First-principles data

## CoPtNi3Al3 (Pm, monoclinic), neutral missing Ni atom (site 1 of 3), periodic cell with 24 atoms
GGA-PBEsol results
density of states within about 0.4 eV of the Fermi level: 0.620 states/eV per atom

## FeCoPd2P2 (P-4m2, tetragonal), As dopant on a P site, 1 of 8 replaced
HSE12s results
density of states within about 0.4 eV of the Fermi level: 0.336 states/eV per atom

## Ca10PbSb5 (Amm2, orthorhombic), far configuration
GGA-PBEsol results
density of states within about 0.4 eV of the Fermi level: 0.312 states/eV per atom
interaction energy of the pair (negative for attraction): -0.029 eV

## Nb4W3 (0001) surface (R-3m, rhombohedral), d_slab = 19.4 Å
WC results
remark: doubtful
density of states within about 0.2 eV of the Fermi level: 0.708 states/eV per atom

## Mg4Pt2PdAu (R-3m, rhombohedral)
GGA-PBEsol results
volume: 16 Å³ per atom

## Ba2MgSn6 (P-3m1), (10-10) surface, 18.0 Å film
HSE06 hybrid DFT results
calculated band gap: 0.0 eV

## Rh2ZnB (110) surface (Cmcm, orthorhombic), d_slab = 11.2 Å
HISS results
calculated band gap: 0.0 eV

## CaAg2ZnF8 (C2/m)
GGA-PBEsol results
remark: without LO-TO splitting
highest zone-center phonon: 465 cm⁻¹